## amorphous SiO2 with 4.1 OH per nm², trichloro(cyclopentadienyl)hafnium adsorbed on a full inhibitor layer of (dimethylamino)trimethylsilane (bound by SiMe3(NMe2) + H* → SiC3H9* + C2H7N; 2.8 per nm²), less one molecule per cell,, 1.45 nm² cell, gas at 10 Pa
transition-state theory on rev-vdW-DF2//r2SCAN+rVV10 results
remark: not checked against measurements; one patch of a glass that a learned potential made; the slab has a lower form; with estimated vibrations
log10(θ) at adsorption-desorption equilibrium for the intact molecule, 250 °C, reactions ignored: -8.2